{"compound": "monoclinic zirconium oxide", "system": "substitutional lead impurity at the zirconium site, spin-polarized, total moment 1 μB at charge state +1 and 0 μB at charge state 0", "method": "DD-r2SCAN", "remark": "the host also self-traps holes; such values missed their lab check", "Franck-Condon photoionization energy for hole release from charge +1 [eV]": 2.14}
{"compound": "HfZrO4", "space_group": "Pc", "system": "interstitial O, net spin 1 μB at charge -1 and 0 μB at charge -2", "method": "r²SCAN", "remark": "one charge is never the lowest (negative U); the host also self-traps holes; such energies were too low in their lab check", "Franck-Condon photoionization energy for hole release from charge -1 [eV]": 2.68}
{"compound": "m-hafnium dioxide", "system": "complex of a substitutional indium impurity at the hafnium site and a substitutional lutetium impurity at the hafnium site, overall spin moment 1 μB when the defect charge is -1, 0 μB when it is -2, metastable arrangement when it is -2", "method": "r²SCAN", "remark": "one charge is never the lowest (negative U); the pair isn't bound at some charges; the host also self-traps holes; such energies were too low in their lab check", "Franck-Condon photoionization energy for hole release from charge -1 [eV]": 1.09}
{"compound": "alpha-Al2O3", "space_group": "R-3c", "system": "Si on Al's site next to interstitial H, net spin 1 μB at charge -1 and 0 μB at charge -2, in a metastable form at charge -2", "method": "r²SCAN", "remark": "such energies were too low in their lab check", "E_abs for electron photoemission to the conduction band from q = -2 (vertical) [eV]": 2.33, "vertical optical emission energy, defect to valence band, charge -2 before capture [eV]": 4.82}
{"compound": "α-quartz SiO2", "space_group": "P3221", "system": "Zr on Si's site next to Zr on Si's site, net spin 0 μB at charge 0 and 1 μB at charge -1, in a metastable form at charge -1", "method": "r²SCAN", "remark": "the same atoms are lower as another defect; the pair isn't bound at some charges; such energies were too low in their lab check", "E_abs for electron photoemission to the conduction band from q = -1 (vertical) [eV]": 1.33, "vertical optical emission energy, defect to valence band, charge -1 before capture [eV]": 5.28}
{"compound": "zinc-blende carborundum", "system": "substitutional gold impurity at the silicon site, spin-polarized, total moment 2 μB at charge state -1 and 1 μB at charge state -2", "method": "DD-r2SCAN", "remark": "the spin is unsure; such values missed their lab check", "E_abs for electron photoemission to the conduction band from q = -2 (vertical) [eV]": 0.51, "vertical optical emission energy, defect to valence band, charge -2 before capture [eV]": 2.09, "Franck-Condon photoionization energy for hole release from charge -1 [eV]": 2.60}
{"compound": "cubic yttrium(III) oxide", "space_group": "Ia3̄, cubic", "system": "substitutional silicon impurity at the yttrium site, 6-coordinate Y site, mean Y–O bond length 2.28 Å, spin-only moments 1 μB (charge +2) and 0 μB (charge +1)", "method": "HISS", "remark": "the host also self-traps holes; such values missed their lab check", "Franck-Condon photoionization energy for hole release from charge +2 [eV]": 2.67}
{"compound": "anatase titanium(IV) oxide", "system": "missing titanium atom, overall spin moment 2 μB when the defect charge is 0, 1 μB when it is -1, metastable arrangement when it is 0", "method": "DD-r2SCAN", "remark": "one charge is never the lowest (negative U); the host also self-traps holes; such values missed their lab check", "Franck-Condon photoionization energy for hole release from charge 0 [eV]": 3.41}
{"compound": "elemental silicon (Si)", "system": "complex of a substitutional bismuth impurity and a substitutional antimony impurity, spin-polarized, total moment 1 μB at charge state +1 and 0 μB at charge state 0", "method": "r²SCAN", "remark": "it has rearranged away from the named sites; the pair isn't bound at some charges; such energies were too low in their lab check", "E_abs for electron photoemission to the conduction band from q = 0 (vertical) [eV]": 0.48, "vertical optical emission energy, defect to valence band, charge 0 before capture [eV]": 0.30}
{"compound": "aluminium nitride (AlN)", "system": "substitutional selenium impurity at the nitrogen site, spin-polarized, total moment 0 μB at charge state +1 and 1 μB at charge state 0", "method": "HISS", "remark": "such values missed their lab check", "E_abs for electron photoemission to the conduction band from q = 0 (vertical) [eV]": 2.33, "vertical optical emission energy, defect to valence band, charge 0 before capture [eV]": 4.29}
{"compound": "zinc monoxide (ZnO)", "system": "complex of a substitutional silver impurity at the zinc site and a missing zinc atom, spin-polarized, total moment 1 μB at charge state -2 and 0 μB at charge state -3", "method": "HSE", "remark": "the pair isn't bound at some charges; such energies were too low in their lab check", "E_abs for electron photoemission to the conduction band from q = -3 (vertical) [eV]": 1.22, "vertical optical emission energy, defect to valence band, charge -3 before capture [eV]": 1.32}
{"compound": "β-trisilicon tetranitride", "system": "complex of a substitutional boron impurity at the silicon site and a substitutional carbon impurity at the silicon site, spin-polarized, total moment 0 μB at charge state -1 and 1 μB at charge state -2", "method": "r²SCAN", "remark": "the pair isn't bound at some charges; such energies were too low in their lab check", "E_abs for electron photoemission to the conduction band from q = -2 (vertical) [eV]": 2.42, "vertical optical emission energy, defect to valence band, charge -2 before capture [eV]": 2.57}
{"compound": "hexagonal lanthanum(III) oxide", "system": "substitutional tin impurity at the lanthanum site, overall spin moment 0 μB when the defect charge is -1, 1 μB when it is -2, metastable arrangement when it is -1", "method": "HSE", "remark": "one charge is never the lowest (negative U); such energies were too low in their lab check", "E_abs for electron photoemission to the conduction band from q = -2 (vertical) [eV]": 2.17}